Simulation summary

HSE06 gives WNiGa (space group P6̄2m) a calculated band gap Eg of 0.0 eV.